Compound & Space group & Theory & Result \\
\hline
BaLaAuSe$_{3}$ & P2$_{1}$/m, monoclinic & r²SCAN+rVV10 & calculated band gap 0.98 eV \\
NbMo6Cr & Amm2 & r²SCAN & resistivity times mean free path along worst axis 10.4 ×10⁻¹⁶ Ω m²; spin polarisation of current -13 % \\
Ba$_{3}$CrN$_{3}$ & P6$_{3}$/m, hexagonal & r²SCAN & colour CIELAB (L*) 58; colour CIELAB (a*) -5; colour CIELAB (b*) 8; colour CIELAB (C*) 9 \\
La$_{2}$Cu$_{3}$GaAl$_{4}$ & P-4m2, tetragonal & r²SCAN & mean interband ε2 from 800 to 2500 nm 27 \\
ordered Ca$_{2}$Mg$_{0.5}$Zn$_{0.5}$ & P4/mmm, tetragonal & r²SCAN & plasma frequency 4.34 eV; rms Fermi velocity 5.24 ×10⁵ m/s; resistivity times mean free path 14.7 ×10⁻¹⁶ Ω m²; lowest plasma frequency 4.11 eV; highest plasma frequency 4.45 eV; resistivity times mean free path along best axis 14.3 ×10⁻¹⁶ Ω m² \\
BaN$_{2}$Br$_{2}$ & P-3m1, trigonal & r²SCAN+rVV10 shifted to the HSE06 gap & onset of direct absorption at 1 per μm 5.46 eV; calculated onset above band gap 0.01 eV; onset of direct absorption at 10 per μm 5.62 eV; direct absorption at 589 nm 0.00 per μm; efficiency of an ideal solar cell 0.5 μm thick by direct absorption 0.0 % \\
K6Te2Se & Immm & r²SCAN+rVV10 & electron mass (along b) 0.32 m_e; electron mass (along c) 0.33 m_e; electron mass (along a) 0.33 m_e \\
Tl2CaP4O12 & I-4 & r²SCAN & field gradient Vzz (P) -8.25 ×10²¹ V/m²; field gradient's asymmetry (P) 0.57 \\